* Al4S4BrClI2 (space group P1): PBEsol+D3(BJ) (remark: doubtful: it includes the strain energy of another functional's geometry) E_f -1.2 eV per atom
* Ti2NbZn3 (space group P4/mmm): r²SCAN near-Fermi-level density of states (DOS, window half-width ≈ 0.2 eV) 0.861 states/eV per atom, polarization-averaged intraband plasma energy 4.549 eV, free-carrier plasma energy in the ab plane 5.042 eV, intraband plasma frequency ωp (E ∥ c) 3.354 eV, directionally averaged resistivity–mean free path product 10.05 10⁻¹⁶ Ω m², product of resistivity and electron mean free path in the ab plane 7.851 10⁻¹⁶ Ω m²
* Ag2GeS4Si (space group Fmm2): GGA-PBEsol E_f -0.3 eV per atom
* AlRu3TaZn (space group I4/mmm): HSE vt (polycrystal) 3.216 km s⁻¹, elastic-constant Debye temperature TD 441.4 K
* niobium oxide diiodide (space group C2): HSE06+D3(BJ) volume per atom 26 A^3/atom
* S2Se2VW (space group P3m1): rVV10 volume per atom 20 A^3/atom
* o-MAX AlC2Mo2Ti: GGA-PBEsol single-crystal elastic constant C33 387.1 GPa, single-crystal elastic constant C44 162.7 GPa, isotropic Poisson ratio (VRH) 0.251, longitudinal sound velocity vl (polycrystalline) 7.877 km s⁻¹, vt (polycrystal) 4.541 km s⁻¹, elastic-constant Debye temperature TD 657.9 K
* N6NbTi2Zr3 (space group P3m1): r²SCAN+SOC (remark: doubtful: it includes the strain energy of another functional's geometry) E_f -1.8 eV per atom
* Gd4O4SeS (space group C2/m): GGA-PBEsol effective mass of electrons 1.53 m₀
* AlBAsSb (space group R3m), at 8 GPa: r²SCAN crystallographic density Dx 5.530 g/cm^3, average nearest-neighbor distance 2.186 Å, shortest center-to-vertex distance in the Sb coordination polyhedron 2.298 Å, maximum distance from Sb to its first-shell neighbors 3.057 Å, ΔV/V0 -17.23 %
* Hg2Mg2S3Se (space group Pm): PBEsol+D3(BJ) (remark: doubtful: it includes the strain energy of another functional's geometry) excess enthalpy over a mechanical mixture of Pmn21 MgHgSe2 and Pmn21 MgHgS2 14.40 meV/atom
* MnNb (space group Pm-3m): PET-OMat-S (machine-learned potential) longitudinal sound velocity vl (polycrystalline) 6.189 km s⁻¹, vt (polycrystal) 3.217 km s⁻¹, elastic-constant Debye temperature TD 439.7 K